Simulation summary

Task: estimate the DD-PBE0 on HSE06 geometries result for a Sc substitutional in Si (charge 0, spin 1/2, about Cs symmetry, nucleus: Si with 3 Si at 2.32 Å and 1 Sc at 2.67 Å, with the most spin) (remark: sensitive to the k-mesh; rough, as it's sensitive to the k-mesh; the isotropic part lacks core polarization).
Answer: isotropic ²⁹Si hyperfine coupling a -53.5 MHz and axial ²⁹Si hyperfine coupling b (A∥ = a + 2b) -40.5 MHz

Q: What does HSE06 (relaxed in HSE06) give for interstitial O in amorphous In-Ga-Zn oxide (In:Ga:Zn = 1:3:6) (at a site where it rests at charge 0 as a peroxide ion, with O bonded to Ga at 1.95 Å, Zn at 2.00 Å, Zn at 2.23 Å, and O bonded to In at 2.31 Å, In at 2.36 Å) (remark: a learned potential made the glass; not checked against measurements, and a related check on crystals missed; one site in one model; includes a lasting rearrangement of the glass)?
A: The effective correlation energy U is -0.77 eV.

Q: What does HSE06-D3//r2SCAN+rVV10 give for AlEt3 adsorbed on bare α-Al2O3(0001) (intact molecule, surface coverage 0.73 nm^-2) (remark: not checked against measurements; counts from the monomer, though the vapour can be largely dimers; at best metastable, as a reacted form is lower in r2SCAN+rVV10)?
A: The adsorption energy (negative if bound) is -3.16 eV.

Q: What does rev-vdW-DF2 give for a single Rh atom adsorbed on the H-passivated Ge(100)-2×1 surface with one H per dimer atom (surface reaction allowed) (remark: the same calculation in r2SCAN+rVV10 missed its lab check; it reacts with the surface, and a lower structure may well be missing)?
A: The binding energy against the free atom (positive if bound) is 4.60 eV.

Q: What does ωB97M-V//r2SCAN+rVV10 give for the reaction Ru(tmm)(CO)3 → Ru(tmm)(CO)2* + CO (Ru(tmm)(CO)3 = tricarbonyl(trimethylenemethane)ruthenium) at a full inhibitor layer of butyl(dimethylamino)dimethylsilane (bound by SiMe2(nBu)(NMe2) + H* → SiC6H15* + C2H7N; 2.1 per nm²), less one molecule per cell, on a-SiO₂ (4.1 OH/nm²) (lateral cell area: 1.45 nm²) (remark: not checked against measurements; one patch of a glass that a learned potential made; the slab has a lower form)?
A: The transition-state energy (relative to the separated reactants) is 1.06 eV, the activation barrier (from the adsorbed state) is 1.80 eV, the shift of the transition-state energy by the inhibitor (inhibited less uninhibited surface, each at its best site) is 0.22 eV, the reaction energy (from the separated reactants to the adsorbed products) is 0.56 eV and the reaction energy (from the separated reactants to the separated products) is 0.75 eV.

Q: What does one-shot HSE06 on r2SCAN+rVV10 orbitals and geometries give for a t-HfO₂ (101) slab in vacuum (P42/nmc, 6 cation layers) (surface cell repeated 1 by 2, nothing adsorbed, indexed using cell edges of 3.6, 3.6 and 5.2 Å) (remark: not checked against measurements; it may have no barrier to the lower form; only metastable)?
A: The surface energy (mean of both faces) is 1.17 J/m2 and the energy relative to the bulk monoclinic (P21/c) phase is 427.4 meV per cation.

Q: What does rev-vdW-DF2 give for the reaction C2H5* → CH3* + CH2* on Mo(111) (remark: not checked against measurements)?
A: The reaction energy (each species adsorbed separately) is -0.10 eV.

Q: What does PBEsol ΔSCF on r2SCAN+rVV10 geometries give for a W atom (in F4W; bonded to 4 F, and to 2 Si of the surface) of reacted WF6 (split into F4W (on Si and Ti), F (on Si and Ti) and F (on Ti)) on bare TiSi₂ (001) substrate (C54 phase) (adsorbate coverage of 0.64 per nm²) (remark: not checked against measurements; the thin slab distorts; the surface is metastable, as it has a lower form; other products may be lower; less sure for a transition metal in a compound)?
A: The core-level W 4f7/2 binding-energy shift (relative to W bonded to 6 F in gaseous WF6, after adding the adsorbate-free surface's work function) is -8.56 eV.

Task: estimate the rev-vdW-DF2 result for Ag_Ir in the first atomic plane of stepped Ir(211) (remark: this method missed its lab check on pure metals).
Answer: substitution energy (Ag taken from solid Ag, Ir returned to solid Ir) -0.46 eV and segregation energy (from the like site 4.6 Å deep, negative if this site is favored) -2.01 eV

Task: estimate the ωB97M-V//ωB97X-D3(BJ) result for gaseous B(GeH3)Cl (name: chloro(germyl)boron) (remark: not checked against measurements; a ground state's spin is unsure).
Answer: adiabatic electron affinity 1.13 eV

Q: What does DFT-r2SCAN give for B2 TiRh in Pm3̄m (relaxed using the r2SCAN functional) (remark: the lattice has imaginary phonons at 295 K in one or more functionals)?
A: The mean Fermi velocity is 4.22 ×10⁵ m/s.

Q: What does DFT-r2SCAN give for the He interstitial in W in Im3̄m (p(He) = 1 bar, compound formation neglected) (remark: not checked against measurements)?
A: The log10 of the solubility in He atoms per host atom (100 °C) is -93.4, the log10 of the solubility in He atoms per host atom (400 °C) is -54.2 and the log10 of the solubility in He atoms per host atom (800 °C) is -36.0.

Q: What does DFT-r2SCAN give for an In atom (bonded to 6 O; 3.97 Å from the defect) at interstitial H (charge -1; as H on metal; nearest metals In at 1.8 Å, In at 1.9 Å, Ga at 2.8 Å, Ga at 3.0 Å and Ga at 3.7 Å) in amorphous In-Ga oxide (In:Ga = 3:1) (remark: such values missed their lab check, which had only other elements; a learned potential made the glass; usually not the lowest form at this charge)?
A: The quadrupole coupling C_Q of ¹¹⁵In is -143 MHz and the field-gradient asymmetry η is 0.74.

Task: estimate the ωB97M(2)//ωB97M-V result for the gas-phase reaction Ti(nPr)4 → TiH(nPr)3 + propene (remark: not checked against measurements; the saddle lies below the separated products).
Answer: activation enthalpy at 298 K (one step) 109.1 kJ/mol

Task: estimate the optB88-vdW//rev-vdW-DF2 result for (CH3)3CNH2 adsorbed on Al-terminated Al3Ta(110) (remark: the same calculation in rev-vdW-DF2 missed its lab check).
Answer: adsorption energy (negative if bound) -1.23 eV and formation energy (against CH4(g), NH3(g) and H2(g)) 1.37 eV

Task: estimate the r2SCAN+rVV10 result for monoclinic (P21/c) ZrO2 with Al on 3.12% of the cation sites, Ga on 3.12% of the cation sites and compensating vacancies on 1.56% of the O sites (stress-free, one quasi-random Zr30AlGaO63 cell) (remark: not checked against measurements).
Answer: mean optical permittivity 4.78

Q: What does r2SCAN+rVV10 give for Y/Ge co-doped o-HfO₂ (nonpolar Pbcn, 12.5 cation% Y, 6.25 cation% Ge, 3.12% of O sites vacant for charge compensation) (fully relaxed, single Hf₂₆Y₄Ge₂O₆₂ SQS)?
A: The volume per cation site is 36.43 Å³.

Task: estimate the DFT-r2SCAN result for wurtzite AlN with Gd on 33.3% of the cation sites ((0001) film at +1% biaxial strain, one quasi-random Al32Gd16N48 cell) (remark: not checked against measurements).
Answer: longitudinal sound speed along c at open circuit 6.88 km/s

Task: estimate the DFT-HSE06 result for the Cr interstitial in GaSb (remark: this charge state isn't settled).
Answer: distance from the Cr atom to its nearest neighbour, Ga (charge +1) 2.73 Å

Q: What does r2SCAN-D4//ωB97X-D3(BJ) give for the gas-phase dissociative electron attachment e⁻ + RhBr4 → RhBr3 + Br⁻ (remark: not checked against measurements; a ground state's spin is unsure)?
A: The thermochemical threshold energy at 0 K is -1.20 eV.

Task: estimate the HISS result for one added water molecule (whole or as two hydroxyls) in amorphous In-Zn oxide (In:Zn = 5:1) (at a site beside a void where it rests at charge 0 as two hydroxyls, with O bonded to In at 2.25 Å, In at 2.33 Å, In at 2.36 Å, and O bonded to In at 2.18 Å, In at 2.28 Å, In at 2.35 Å, Fermi level at the conduction band minimum, against water vapour) (remark: a learned potential made the glass; not checked against measurements, and a related check on crystals missed; without dispersion; one site in one model).
Answer: formation energy (charge 0) -1.54 eV

Q: What does DFT-HSE06 give for the B interstitial in MgO (most stable configuration on the diffusion path) (remark: the supercell may bias an open shell's anisotropy; not checked against measurements)?
A: The lowest principal value of the elastic dipole (positive if it expands the crystal) (charge -1, Fermi level at the valence band top) is 25.6 eV, the middle principal value of the elastic dipole (positive if it expands the crystal) (charge -1, Fermi level at the valence band top) is 25.6 eV and the highest principal value of the elastic dipole (positive if it expands the crystal) (charge -1, Fermi level at the valence band top) is 26.8 eV.

Q: What does DFT-HSE06 give for the •Ge≡O3 defect near the GeO₂/Ge(001) interface (d_int = 3.6 Å (in a-GeO₂, from interface #2)) (remark: one site in one model; this method missed its lab check)?
A: The isotropic Ge-73 hyperfine coupling of the atom with the most spin (charge state 0) is -560.3 MHz.

Q: What does rev-vdW-DF2 give for SiClCH₃ on Si-terminated TiSi(210) (b < c < a setting)?
A: The net Bader charge on the adsorbate is -0.40 e, the work function change on adsorption (one adsorbate per 0.97 nm²) is -0.23 eV and the highest harmonic wavenumber of the adsorbate is 3035 cm-1.

Task: estimate the DFT (LDA) result for Mg-doped, O-deficient tetragonal Hf₀.₅Zr₀.₅O₂ (P42/nmc) with Mg on 6.25% of cation sites and compensating vacancies on 3.12% of O sites (Hf₁₅Zr₁₅Mg₂O₆₂ SQS supercell, one configuration, matched to the polar phase's (001) plane at -2% biaxial strain, own lowest-energy orientation) (remark: the same calculation in r2SCAN+rVV10 missed its lab check).
Answer: mean static permittivity (at fixed strain) 36.7, static permittivity normal to the film (at fixed strain, with its fourfold axis along the film's normal) 21.4, lowest principal static permittivity (at fixed strain) 21.2, middle principal static permittivity (at fixed strain) 39.6 and highest principal static permittivity (at fixed strain) 49.3

Q: What does transition-state theory on HSE06-D3(BJ)//r2SCAN+rVV10 give for MoCl5 adsorbed on a full inhibitor layer of butylphosphonic acid (bound by BuPO3H2 + OH* → PC4H10O3* + H2O; 3.4 per nm²) on a-TiO₂ (4.1 OH/nm²) (lateral cell area: 1.46 nm²) (remark: not checked against measurements; one patch of a glass that a learned potential made; with estimated vibrations)?
A: The Arrhenius activation energy of molecular desorption (400 °C) is 0.76 eV, the log10 of the rate constant of molecular desorption in s⁻¹ (250 °C) is 9.2, the log10 of the rate constant of molecular desorption in s⁻¹ (400 °C) is 10.9 and the log10 of the rate constant of molecular desorption in s⁻¹ (550 °C) is 11.9.

Q: What does transition-state theory with Eckart tunneling on PBE0-D3(BJ)//ωB97X-D3(BJ) give for the gas-phase protolysis TaCl5 + (CH3)3CNH2 → Ta((CH3)3CNH)Cl4 + HCl (remark: the same calculation in ωB97M-V missed its lab check on rates)?
A: The log10 of the rate constant in cm³ molecule⁻¹ s⁻¹ (100 °C, high-pressure limit) is -19.1, the log10 of the rate constant in cm³ molecule⁻¹ s⁻¹ (200 °C, high-pressure limit) is -18.2, the log10 of the rate constant in cm³ molecule⁻¹ s⁻¹ (300 °C, high-pressure limit) is -17.7 and the log10 of the rate constant in cm³ molecule⁻¹ s⁻¹ (400 °C, high-pressure limit) is -17.2.

Task: estimate the r2SCAN + dilute-defect thermodynamics result for a Ca-on-Si antisite in CaSi in Cmcm (remark: not checked against measurements; uses lower magnetic states in which it wasn't relaxed).
Answer: effective (Arrhenius) formation energy at 300 °C (stoichiometric crystal) 3.43 eV, effective (Arrhenius) formation energy at 300 °C (0.2 at.% excess Ca) 0.62 eV and effective (Arrhenius) formation energy at 300 °C (0.2 at.% excess Si) 5.75 eV

Task: estimate the ωB97M-V//PBE0-D3(BJ) result for the gas-phase reaction AsEt3 + HF → AsEt2F + C2H6.
Answer: reaction enthalpy at 298 K -55.5 kJ/mol, Gibbs energy of reaction at 298 K and 1 bar -60 kJ/mol, Gibbs energy of reaction at 500 K and 1 bar -64 kJ/mol and Gibbs energy of reaction at 700 K and 1 bar -67 kJ/mol

Q: What does CCSD(T)//ωB97X-D3(BJ) give for dissociative electron attachment to gas-phase InH(NH₃) giving In(NH₃)⁻ (a weakly bound complex of fragments) + H (remark: not checked against measurements)?
A: The thermochemical threshold energy at 0 K is 2.37 eV.

Q: What does rev-vdW-DF2 give for the reaction CH3CH2CH2* → CH3CHCH2* + H* on Al-terminated Al3Ti(110) (remark: not checked against measurements)?
A: The reaction energy (each species adsorbed separately) is 0.52 eV.

Q: What does DFT-r2SCAN give for F trapped at a vacancy of Ti in Ti2N in P42/mnm (F next to 5 Ti and 2 N)?
A: The vibrational energy ħω of F in the fixed host (lowest of three modes) is 23 meV, the vibrational energy ħω of F in the fixed host (middle of three modes) is 33 meV and the vibrational energy ħω of F in the fixed host (highest of three modes) is 49 meV.